formula	space group	case	functional	result
BaCuSn(010) surface	C2/m, no. 12	8.7 Å thin film	DFT (r2SCAN)	average nearest-neighbour interatomic distance 2.732 Å; slab thickness between the outermost nuclei 6.740 Å; smallest interatomic separation 2.479 Å
Ta3Al	Cmcm	(001) surface, 4.7 Å film	DFT (r2SCAN)	average nearest-neighbour interatomic distance 2.725 Å; slab thickness between the outermost nuclei 2.944 Å; smallest interatomic separation 2.690 Å
InGa3P2As2	Cm	(010) surface, 6.0 Å film	DFT (r2SCAN)	average nearest-neighbour interatomic distance 2.386 Å; slab thickness between the outermost nuclei 4.508 Å; smallest interatomic separation 2.315 Å
ZnSe (zinc selenide)	Pmmn, no. 59	(100) surface plane, 6.0 Å thin film	hybrid DFT (HSE06)	average nearest-neighbour interatomic distance 2.422 Å; slab thickness between the outermost nuclei 4.321 Å; smallest interatomic separation 2.395 Å
TiZn(101) surface	P4/mmm, no. 123	9.0 Å thin film	DFT (r2SCAN)	average nearest-neighbour interatomic distance 2.727 Å; slab thickness between the outermost nuclei 6.787 Å; smallest interatomic separation 2.723 Å
NiAs-type magnesium selenide(10-10) surface	-	10.0 Å thin film	hybrid DFT (HSE06)	average nearest-neighbour interatomic distance 2.689 Å; slab thickness between the outermost nuclei 8.847 Å; smallest interatomic separation 2.666 Å
TlCl (thallium(I) chloride)	Fm-3m, no. 225	(001) surface plane, 12.7 Å thin film	hybrid DFT (HSE06)	average nearest-neighbour interatomic distance 2.996 Å; slab thickness between the outermost nuclei 9.840 Å; smallest interatomic separation 2.992 Å
HfZrAg(110) surface	I4mm, no. 107	11.3 Å thin film	DFT (r2SCAN)	average nearest-neighbour interatomic distance 2.918 Å; slab thickness between the outermost nuclei 9.044 Å; smallest interatomic separation 2.862 Å
Sc3Ir2Sn(101) surface	P4/mmm, no. 123	9.0 Å thin film	DFT (r2SCAN)	average nearest-neighbour interatomic distance 2.720 Å; slab thickness between the outermost nuclei 7.906 Å; smallest interatomic separation 2.584 Å
AuCu3-type YbSn3(111) surface	-	8.0 Å thin film	DFT (r2SCAN)	average nearest-neighbour interatomic distance 3.183 Å; slab thickness between the outermost nuclei 5.409 Å; smallest interatomic separation 3.118 Å
UGe3(111) surface	Pm-3m, no. 221	9.6 Å thin film	DFT (r2SCAN)	average nearest-neighbour interatomic distance 2.875 Å; slab thickness between the outermost nuclei 7.527 Å; smallest interatomic separation 2.854 Å
Rh5Pt2(100) surface	I4/mmm, no. 139	4.0 Å thin film	DFT (r2SCAN)	average nearest-neighbour interatomic distance 2.550 Å; slab thickness between the outermost nuclei 2.772 Å; smallest interatomic separation 2.394 Å
Sc5Cu4Al	-	slab cut parallel to the (101) plane, ~13 Å thick ({510} of the parent cubic lattice), outermost Cu replaced by Pd	DFT-PBEsol	average nearest-neighbour interatomic distance 2.713 Å; thickness between the outermost atoms 11.73 Å; first-neighbor distance from a substitutional site to the film's host atoms 2.637 Å
Zr2B(11-20) surface	R3m, no. 160	4.8 Å thin film	DFT (r2SCAN)	average nearest-neighbour interatomic distance 2.386 Å; slab thickness between the outermost nuclei 3.327 Å; smallest interatomic separation 1.756 Å
Ba3Zn2Ge4	-	slab cut parallel to the (110) plane, thickness: approx. 8 Å, indexing: ordered cell, substitution: Hg for outermost Zn	DFT-PBEsol	average nearest-neighbour interatomic distance 2.744 Å; thickness between the outermost atoms 6.862 Å; first-neighbor distance from a substitutional site to the film's host atoms 2.552 Å
TiRhCuSn(110) surface	F-43m, no. 216	4.4 Å thin film	DFT (r2SCAN)	average nearest-neighbour interatomic distance 2.542 Å; slab thickness between the outermost nuclei 2.746 Å; smallest interatomic separation 2.427 Å
ScCuSnSe2Te(010) surface	Cmcm, no. 63	13.4 Å thin film	DFT (r2SCAN)	average nearest-neighbour interatomic distance 2.607 Å; slab thickness between the outermost nuclei 11.90 Å; smallest interatomic separation 2.451 Å
GdS2 (gadolinium disulfide)	P2_1/c, no. 14	(001) surface plane, 7.8 Å thin film	DFT-PBEsol	average nearest-neighbour interatomic distance 2.456 Å; slab thickness between the outermost nuclei 6.536 Å; smallest interatomic separation 2.128 Å
CaHfIr(100) surface	P4/nmm, no. 129	11.2 Å thin film	DFT (r2SCAN)	average nearest-neighbour interatomic distance 2.753 Å; slab thickness between the outermost nuclei 8.993 Å; smallest interatomic separation 2.490 Å
ZrTi5C6(010) surface	C2/m, no. 12	9.3 Å thin film	DFT (r2SCAN)	average nearest-neighbour interatomic distance 2.082 Å; slab thickness between the outermost nuclei 7.758 Å; smallest interatomic separation 2.032 Å
Mg2HfGa5(100) surface	I4/mmm, no. 139	6.0 Å thin film	DFT (r2SCAN)	average nearest-neighbour interatomic distance 2.877 Å; slab thickness between the outermost nuclei 4.628 Å; smallest interatomic separation 2.756 Å
Sc2CuGa2	P4/mbm	(100) surface, 6.4 Å film	DFT (r2SCAN)	average nearest-neighbour interatomic distance 2.609 Å; slab thickness between the outermost nuclei 5.300 Å; smallest interatomic separation 2.469 Å
Ta2W	P-3m1	(10-11) surface, 9.2 Å film	DFT (r2SCAN)	average nearest-neighbour interatomic distance 2.673 Å; slab thickness between the outermost nuclei 8.221 Å; smallest interatomic separation 2.592 Å
CoPt4Pd(110) surface	P4/mmm, no. 123	7.7 Å thin film	DFT (r2SCAN)	average nearest-neighbour interatomic distance 2.647 Å; slab thickness between the outermost nuclei 6.006 Å; smallest interatomic separation 2.551 Å
TiAuAl	P-6m2	(11-20) surface, 6.5 Å film	DFT (r2SCAN)	average nearest-neighbour interatomic distance 2.638 Å; slab thickness between the outermost nuclei 4.728 Å; smallest interatomic separation 2.514 Å
SrInP(110) surface	P4/nmm, no. 129	9.1 Å thin film	DFT (r2SCAN)	average nearest-neighbour interatomic distance 2.644 Å; slab thickness between the outermost nuclei 6.303 Å; smallest interatomic separation 2.439 Å
Sc4RhPd2Ga(10-10) surface	R-3m, no. 166	4.0 Å thin film	DFT (r2SCAN)	average nearest-neighbour interatomic distance 2.594 Å; slab thickness between the outermost nuclei 2.765 Å; smallest interatomic separation 2.454 Å
SrMg2AuGa(100) surface	I4mm, no. 107	8.9 Å thin film	DFT (r2SCAN)	average nearest-neighbour interatomic distance 2.777 Å; slab thickness between the outermost nuclei 6.626 Å; smallest interatomic separation 2.530 Å
TaCrN(10-10) surface	P31m, no. 157	4.4 Å thin film	DFT (r2SCAN)	average nearest-neighbour interatomic distance 1.955 Å; slab thickness between the outermost nuclei 2.987 Å; smallest interatomic separation 1.934 Å
BaCuO2	P3121	(10-10) surface, 6.5 Å film	DFT (r2SCAN)	average nearest-neighbour interatomic distance 1.983 Å; slab thickness between the outermost nuclei 6.291 Å; smallest interatomic separation 1.777 Å
SrMgPd2(11-20) surface	R-3m, no. 166	9.0 Å thin film	DFT (r2SCAN)	average nearest-neighbour interatomic distance 2.754 Å; slab thickness between the outermost nuclei 6.735 Å; smallest interatomic separation 2.622 Å
Co3Pd(100) surface	I4/mmm, no. 139	7.2 Å thin film	DFT (r2SCAN)	average nearest-neighbour interatomic distance 2.496 Å; slab thickness between the outermost nuclei 5.696 Å; smallest interatomic separation 2.466 Å